First-principles data

With r2SCAN+rVV10, we obtain for Rb2MnCrS4 (Fddd) an elastic constant (C44) of 6.8 GPa, an elastic constant (C55) of 6.4 GPa and an elastic constant (C66) of 14.9 GPa. Calculations on SnScCuS4 (Imma) with DFT (r2SCAN) yield an elastic constant (C11) of 129 GPa, an elastic constant (C12) of 41.0 GPa, an elastic constant (C13) of 58.7 GPa, an elastic constant (C22) of 145 GPa, an elastic constant (C23) of 65.6 GPa and an elastic constant (C33) of 114 GPa. With DFT (r2SCAN), we obtain for RhPt2Zn6 (C2/m) an elastic constant (C44) of 68.7 GPa, an elastic constant (C55) of 45.4 GPa, an elastic constant (C66) of 84.7 GPa, an elastic constant (C15) of 29.0 GPa, an elastic constant (C25) of -13.2 GPa and an elastic constant (C35) of -10.5 GPa. With r2SCAN+rVV10, we obtain for Al2Ba3S6 (C2/c) an elastic constant (C46) of -2.1 GPa.